GGA-PBEsol run on La3RhAu, (110)-oriented slab, about 12 Å thick (on the ordered crystal's own axes) finished: lattice constant a = 6.931 Å, lattice constant b = 10.58 Å, mean distance to the nearest neighbour = 2.790 Å, height between the outermost atoms = 10.11 Å
r2SCAN meta-GGA run on MgCd2ZnO4 [Cm], La substituting for Mg (site 1 of 2), 1 in 4 finished: lattice constant a = 12.40 Å, lattice constant b = 3.480 Å, lattice constant c = 12.19 Å, mean distance from the doped site to its 4 nearest neighbours = 2.307 Å, change in volume per atom = 3.590 %
r2SCAN+D3(BJ) run on NbMo3S7Se [Pm, #6] finished: lattice constant a = 5.600 Å, lattice constant b = 3.232 Å, lattice constant c = 12.28 Å
GGA-PBEsol run on RbEuS2O8 [C2/c, #15] finished: lattice constant a = 13.55 Å, lattice constant b = 5.397 Å, lattice constant c = 9.518 Å